DFT results

crystal	functional	remark	ΔE of reaction with adsorbates at infinite separation [eV]
H-transfer step from adsorbed CH2C(CH)CH2O to the Ru(10-15) surface, CH2C(CH)CH2O* → CH2C(C)CH2O* + H*	rev-vdW-DF2	not checked against measurements	-0.72